Computed values

transition-state theory with Eckart tunneling on PBE0-D3(BJ)//ωB97X-D3(BJ) predicts that the gas-phase abstraction HfI4 + CH3 → HfI3 + CH3I (remark: not checked against measurements; in ωB97M-V at 300 °C it's limited by the products' separation, so only an upper bound; part of the path wasn't followed, so the barrier may be higher; strong spin-orbit coupling is left out) has a log10 k at 100 °C (high-pressure limit, k in cm³ molecule⁻¹ s⁻¹) of -24.3, a log10 k at 200 °C (high-pressure limit, k in cm³ molecule⁻¹ s⁻¹) of -20.8, a log10 k at 300 °C (high-pressure limit, k in cm³ molecule⁻¹ s⁻¹) of -18.5 and a log10 k at 400 °C (high-pressure limit, k in cm³ molecule⁻¹ s⁻¹) of -16.9.
r2SCAN+rVV10 predicts that an F atom (bonded to C; accepting an H bond from O; one of 2 alike) of intact adsorbed CF2 on hydroxylated α-Al2O3 (0001) facet with bridge-bonded OH at a surface concentration of 15.3/nm² (coverage 0.73 per nm²) has a r(F-C) of 1.40 Å, a r(H···A) as hydrogen-bond acceptor from O–H of 2.20 Å and a height z (z = 0 at the top heavy atom of the adsorbate-free surface) of 2.1 Å.
ωB97M-V//r2SCAN+rVV10 gives H2O2 on β-Si3N4(0001) with surface coverages of 6.0 OH/nm² and 6.0 NH/nm² (coverage 0.67 per nm², intact) (remark: not checked against measurements; the surface is metastable, as it has a lower form) an E_ads (negative for stable adsorption) of -0.68 eV.
LAK on r2SCAN geometries predicts that a Ga atom (neighbours O at 1.82, 1.82 and 1.84 Å; H at 1.61 Å; nearest metal Ga at 2.85 Å; 1.61 Å from the defect) at an O vacancy holding one H (charge +1; as H on metal; the missing O was bonded to 1 In and 2 Ga; nearest metals Ga at 1.8 Å, Ga at 2.2 Å, In at 2.3 Å, In at 3.2 Å and Ga at 3.2 Å) in amorphous indium-gallium oxide (3:1 In:Ga) (remark: such values missed their lab check; a learned potential made the glass) has a gallium-71 quadrupolar coupling C_Q of 12.0 MHz and an asymmetry parameter of the nuclear quadrupole interaction of 0.47.
r2SCAN predicts that the Cu interstitial paired with a substitutional Zn impurity in Si (charge -1) (remark: such values missed their lab check; one k-point can split like atoms by about 0.3 eV; the frozen core may make Si's shifts 10 to 20% too large) has an initial-state EB(defective) − EB(pristine) for Si 2p, averaged over 3 atoms 2.2 Å from the defect center of -0.67 eV, an initial-state EB(defective) − EB(pristine) for Si 2p, averaged over 3 atoms 3.2 Å from the defect center of -0.18 eV, an initial-state shift in Si 2p core-electron binding energy (ΔCEBE) from its perfect-crystal value, for a single atom 3.4 Å from the defect center of -0.86 eV, an initial-state EB(defective) − EB(pristine) for Si 2p, averaged over 3 atoms 3.7 Å from the defect center of -0.10 eV, an initial-state shift in Si 2p core-electron binding energy (ΔCEBE) from its perfect-crystal value, for a single atom 3.9 Å from the defect center of -0.33 eV and an initial-state EB(defective) − EB(pristine) for Si 2p, averaged over 3 atoms 4.7 Å from the defect center of -0.39 eV.
HSE06 on r2SCAN geometries gives a Ga atom (bonded to 5 O; 2.55 Å from the defect) at interstitial H (charge +1; as a hydroxyl; nearest metals Ga at 2.4 Å, In at 2.4 Å, Ga at 2.6 Å, Ga at 2.6 Å and In at 2.8 Å) in amorphous indium-gallium oxide (2:1 In:Ga) (remark: such values missed their lab check; a learned potential made the glass; includes a lasting rearrangement of the glass) a gallium-71 quadrupolar coupling C_Q of -25.1 MHz.
scalar-relativistic r2SCAN gives the chlorine–bromine neutral-atom pair in isolation (lowest electronic state found, classical scattering by the repulsive part of the potential, by centre-of-mass energy) (remark: not checked against measurements) a σm at 100 eV of 3.88 Å², a σm at 300 eV of 2.30 Å², a σm at 1000 eV of 1.11 Å² and a σm at 3000 eV of 0.532 Å².
PBEsol gives YNiGa4 (Cmcm, orthorhombic) (r2SCAN structure, axes a < c < b) a ballistic conductance per unit area across the (111) plane of 0.516 ×10¹⁵ S/m².
DLPNO-CCSD(T)/CBS//B3LYP-D4 plus ωB97M-V/SMD solvation with no outer waters and a literature proton hydration energy predicts that the acid dissociation equilibrium [Co(C3H4N2)(H2O)5]³⁺ ⇌ [Co(C3H4N2)(OH)(H2O)4]²⁺ + H⁺ in water (ligand, in any protonation state: pyrazole) (remark: the same calculation in ωB97M-V/SMD missed its lab check; the method's mean absolute error on like measurements is 4.4 log units) has a pK_a at 25 °C of -7.2.
rev-vdW-DF2 gives C6H6/Mo(111) (1.55 nm² cell) a WF at 2.6 per nm² of 3.49 eV and an average Bader charge per adsorbate at a coverage of 2.6 nm⁻² of -0.95 e.
r2SCAN-D4//ωB97X-D3(BJ) predicts that H-atom loss on electron ionization of gaseous FeH(CO) (products: Fe(CO)⁺ + H + 2 e⁻) (remark: not checked against measurements) has a thermochemical threshold Eth(0 K) of 10.17 eV.
PBEsol on rescaled r2SCAN geometries (VASP) predicts that substitutional P on the As site at the (111) intrinsic stacking fault in InAs (F-43m, cubic) (charge 0, relative to its site in the bulk) (remark: not checked against measurements) has a relative energy of the site in a hexagonally stacked layer 0.4 Å from the fault centre towards the anion-terminated face of -0.001 eV, an E_seg (hexagonal stacking, 3.1 Å from the fault midplane toward the cation face) of 0.000 eV and an E_site (cubic stacking, 4.0 Å from the fault midplane toward the anion face) of -0.001 eV.